Compound  Symmetry  System  Functional  Remark  Result
Rb2VMnF6  Fm-3m, cubic  -  PBEsol  -  GH 31.37 GPa; VRH Young's modulus 82.35 GPa; C11 124.7 GPa; C12 47.41 GPa; C44 27.28 GPa; maximum atom-resolved spin moment 4.268 μB
Sc2GeSe4  Fd-3m  -  DSH  -  calculated energy gap 1.35 eV
HgP2  P-3m1  -  LDA  doubtful: it relaxed to a cell whose proportions differ from the given one's by over 8%  bulk modulus B0 35 GPa
VTa4NbC6  P3m1, trigonal  -  rSCAN  -  E_form -0.70 eV atom⁻¹
tetragonal silver cadmium iodide  I-42m, tetragonal  -2.4% (100) biaxial strain  r2SCAN  without LO-TO splitting  highest phonon wavenumber at q = 0 (without LO–TO splitting) 145 1/cm
CeZrPd2Sb2  C2/m, monoclinic  -  mBEEF  -  maximum atom-resolved spin moment 1.010 μB
Mg3CdSSeTe2  Cm, monoclinic  at 2 GPa  PBEsol  without LO-TO splitting  highest phonon wavenumber at q = 0 (without LO–TO splitting) 334 1/cm
Li3RhO4  Cmmm  -  r2SCAN  not the ground state  calculated energy gap 0.38 eV